DFT results

| formula | symmetry | case | method | result |
|---|---|---|---|---|
| rock-salt caesium bromide | Fm-3m | conduction electrons | HSE06 + SOC | maximum power factor per unit relaxation time (PF/τ) for Seebeck magnitudes ≥ 100 μV/K at 900 K 14 ×10¹⁰ W/(m K² s) |
| BiNiO3 | R3 | - | hybrid DFT (HSE06) | ε_inf 6.31; real part of the refractive index 2.51; optical birefringence 0.066; normal-incidence reflectivity from ε_∞ 0.185; α_el 9.39 Å³ per formula unit |
| thallic fluoride (TlF3) | Pnma | calculated at 300 K | DFT (r2SCAN) | κ_lat 2.4 W/m-K; lattice thermal conductivity κ_l in the absence of isotopic disorder 2.4 W/m-K; lattice thermal conductivity at a grain size of 100 nm 2.0 W/m-K; lattice thermal diffusivity (D_lat) 0.81 mm²/s; constant-volume volumetric heat capacity ρc_v 2.92 MJ/(m³ K); C_v-weighted anharmonic phonon linewidth as % of frequency 5.3 |
| AlB2-type yttrium diboride | - | - | DFT (r2SCAN) | electron–phonon mass-enhancement parameter λ 0.41; partial λ of the lowest three phonon branches relative to λ_tot 45 %; superconducting transition temperature 0.88 K; superconducting critical temperature T_c (anisotropic calculation) 1.1 K; McMillan superconducting critical temperature 1.1 K; Allen-Dynes superconducting critical temperature 1.1 K |
| Sr5Te4Se | I4/mmm | - | r2SCAN+rVV10 | root mean square atomic displacement (Sr, ∥ c, 298 K) 0.107 Å; root-mean-square displacement of strontium perpendicular to the c axis at 298 K 0.109 Å; root mean square atomic displacement (Te, ∥ c, 298 K) 0.103 Å; root-mean-square displacement of tellurium perpendicular to the c axis at 298 K 0.101 Å; root mean square atomic displacement (Se, ∥ c, 298 K) 0.099 Å; root-mean-square displacement of selenium perpendicular to the c axis at 298 K 0.116 Å |
| PtNiBi2O6 | R3 | - | r2SCAN+U and HSE06 | elastic stiffness constant C15 5.3 GPa |
| HfZnBa2S5 | Cmc2_1 | calculated at 300 K | r2SCAN+rVV10 | lattice thermal conductivity κ_L of an individual 100 nm crystallite along the a axis 2.5 W/m-K; single-grain lattice thermal conductivity κ_l (b axis, 100 nm grain) 0.63 W/m-K; single-grain lattice thermal conductivity κ_l (c axis, 100 nm grain) 0.89 W/m-K |
| Ba2GaSnAs | P21/m | - | r2SCAN+rVV10 | root-mean-square displacement of Ba along one axis at 0 K 0.043 Å; root-mean-square displacement of Ga along one axis at 0 K 0.048 Å; root-mean-square displacement of Sn along one axis at 0 K 0.044 Å; root-mean-square displacement of As along one axis at 0 K 0.046 Å |